Calculated properties

| Compound | Symmetry | System | Functional | Remark | Result |
|---|---|---|---|---|---|
| C4Cl6Ge2O4Ru | P21/c | pressurized to 4 GPa | optPBE-vdW | doubtful | reciprocal of the direction-averaged inverse hole effective mass 3.144 m₀ |
| Li3AcAs2 | P-3m1 | - | MS0 | - | reciprocal of the direction-averaged inverse hole effective mass 0.369 m₀ |
| YFeGa | P4/nmm | under biaxial strain of +2% in the (110) plane | DFT-PBEsol | - | reflectance at 589 nm 48.63 %; refractive index at a wavelength of 589 nm 2.584; refractive index at a wavelength of 193 nm 1.591; extinction coefficient κ (λ = 193 nm) 1.890 |
| BaLaSe2F | P4/nmm | - | DFT-PBEsol | doubtful: the gap is so narrow that the bands may be crossed or inverted | calculated direct gap E_g,dir 0.108 eV |
| LaAu4Al3 | P4/mmm | using the LaAu4Ga3 cell parameters | DFT-PBEsol | - | stiffness matrix element C44 22.44 GPa; Voigt-Reuss-Hill Poisson ratio ν_VRH 0.384; aggregate compressional wave velocity V_P 3.631 km s⁻¹; speed of sound (shear waves, polycrystal) 1.575 km s⁻¹; Debye temperature (elastic) 196.4 K |
| FeCoPd5 | R3m | - | PET-OMat-S (machine-learned potential) | - | min. optical phonon freq. at Γ (imag. as negative) 43.94 cm⁻¹ |
| In5GaAlP7 | R3m | under biaxial strain of +2.4% in the (0001) plane | DFT-r2SCAN | - | a-axis length 4.183 Å; cell parameter along the c axis 69.32 Å; ρ_calc 4.209 g/cm^3; nearest-neighbor distance averaged over all atoms 2.492 Å; minimum first-shell distance around Al 2.356 Å; largest Al–ligand distance in the first coordination shell 2.503 Å |
| InNi7O12 | Im-3 | - | DFT-PBEsol | - | near-Fermi-level density of states (DOS, window half-width ≈ 0.4 eV) 0.713 states/eV per atom; degree of spin polarisation around E_F 1.87 %; largest atomic spin magnetic moment 0.049 μB |
| UIrPb2 | Immm | - | DFT-PBEsol | - | ρ_calc 14.41 g/cm^3; nearest-neighbor distance averaged over all atoms 2.796 Å; a-axis length 3.409 Å; unit-cell parameter b 10.76 Å; cell parameter along the c axis 21.24 Å; average Pb-site bond length (first coordination sphere) 2.988 Å |
| SrMg6Al2 | P4/mmm | +1.5% biaxial strain in the (001) plane | DFT-HSE06 | doubtful | near-Fermi-level density of states (DOS, window half-width ≈ 0.2 eV) 0.293 states/eV per atom |
| La2Si2O7 | Fd-3m | - | optPBE-vdW | - | calculated VBM–CBM gap 4.16 eV |
| La4InSnGe4 | P4/m | - | PET-OMat-S (machine-learned potential) | - | heat of formation -0.80 eV atom⁻¹ |
| Mn2Fe3Pd2 | I4mm | using the Mn2Fe3Ni2 cell parameters | DFT-PBEsol | - | nearest-neighbor distance averaged over all atoms 2.370 Å; ⟨d_NN⟩ (Pd site, 12-fold coordination) 2.569 Å |
| ScAg2BiS4 | P2/m | - | DFT-PBEsol | doubtful | CBM effective mass 0.23 m₀ |
| WCo | Pmma | - | DFT (LDA) | - | near-Fermi-level density of states (DOS, window half-width ≈ 0.4 eV) 0.870 states/eV per atom |
| Ba4SbAsBr2 | I-4m2 | - | LAK | doubtful: it includes the strain energy of another functional's geometry | heat of formation -1.82 eV atom⁻¹ |